Simulation summary

We ran r2SCAN meta-GGA on Sr3ZrSe5 (P21/c) and found that its density ρ is 4.33 g/cm^3, its formation energy ΔE<sub>cp</sub> relative to the most competing phases is 30 meV per atom and its E<sub>coh</sub> per atom is 4.71 eV atom⁻¹.
When tetragonal CeClF (P4<sub>2</sub>/mmc, tetragonal) is calculated with r2SCAN+U, the density ρ is 3.92 g/cm^3, the formation energy ΔE<sub>cp</sub> relative to the most competing phases is 278 meV per atom and the electronic DOS g(E<sub>F</sub>) is 0.50 per eV per atom.
When MgTiNb2 (Pm) is calculated with r2SCAN meta-GGA, the density ρ is 5.69 g/cm^3, the formation energy ΔE<sub>cp</sub> relative to the most competing phases is 23 meV per atom, the E<sub>coh</sub> per atom is 4.79 eV atom⁻¹ and the electronic DOS g(E<sub>F</sub>) is 1.01 per eV per atom.
When AlGeSiTe (P-3m1) is calculated with r2SCAN+rVV10, the density ρ is 4.08 g/cm^3, the formation energy ΔE<sub>cp</sub> relative to the most competing phases is 30 meV per atom and the E<sub>coh</sub> per atom is 4.00 eV atom⁻¹.
When hexagonal NbTi<sub>3</sub>P<sub>5</sub> (P-62m, hexagonal) is calculated with r2SCAN+rVV10, the density ρ is 4.59 g/cm^3, the formation energy ΔE<sub>cp</sub> relative to the most competing phases is 323 meV per atom, the E<sub>coh</sub> per atom is 5.19 eV atom⁻¹ and the electronic DOS g(E<sub>F</sub>) is 0.38 per eV per atom.
We ran r2SCAN+rVV10 on AgAu2BiO (Imma) and found that its density ρ is 11.42 g/cm^3, its formation energy ΔE<sub>cp</sub> relative to the most competing phases is 554 meV per atom, its E<sub>coh</sub> per atom is 3.17 eV atom⁻¹ and its electronic DOS g(E<sub>F</sub>) is 0.18 per eV per atom.
We ran r2SCAN+rVV10 on trigonal Cu<sub>3</sub>Ti<sub>3</sub>Sb<sub>4</sub> (P3m1, trigonal) and found that its density ρ is 6.98 g/cm^3, its formation energy ΔE<sub>cp</sub> relative to the most competing phases is 46 meV per atom, its E<sub>coh</sub> per atom is 4.15 eV atom⁻¹ and its electronic DOS g(E<sub>F</sub>) is 0.57 per eV per atom.
We ran r2SCAN meta-GGA on orthorhombic dysprosium orthoferrite (Pnma, orthorhombic) and found that its density ρ is 7.92 g/cm^3 and its formation energy ΔE<sub>cp</sub> relative to the most competing phases is -6 meV per atom. When DyFeO3 (Pnma) is measured, the density is 7.82 g/cm³ (perovskite, from unit-cell volume).
When orthorhombic Sc<sub>3</sub>Si (Pnma, orthorhombic) is calculated with r2SCAN meta-GGA, the density ρ is 3.09 g/cm^3, the formation energy ΔE<sub>cp</sub> relative to the most competing phases is 47 meV per atom, the E<sub>coh</sub> per atom is 4.68 eV atom⁻¹ and the electronic DOS g(E<sub>F</sub>) is 0.55 per eV per atom.
When WBi (P63/m) is calculated with r2SCAN+rVV10, the density ρ is 12.40 g/cm^3, the formation energy ΔE<sub>cp</sub> relative to the most competing phases is 552 meV per atom, the E<sub>coh</sub> per atom is 4.92 eV atom⁻¹ and the electronic DOS g(E<sub>F</sub>) is 0.80 per eV per atom.
We ran r2SCAN+rVV10 on orthorhombic Ni<sub>4</sub>Ti<sub>2</sub>P<sub>3</sub> (Pnma, orthorhombic) and found that its density ρ is 6.56 g/cm^3, its formation energy ΔE<sub>cp</sub> relative to the most competing phases is 9 meV per atom, its E<sub>coh</sub> per atom is 5.40 eV atom⁻¹ and its electronic DOS g(E<sub>F</sub>) is 0.67 per eV per atom.
When triclinic Nb<sub>2</sub>RhO<sub>7</sub> (P1, triclinic) is calculated with r2SCAN+rVV10, the density ρ is 4.94 g/cm^3, the formation energy ΔE<sub>cp</sub> relative to the most competing phases is 130 meV per atom and the E<sub>coh</sub> per atom is 6.15 eV atom⁻¹.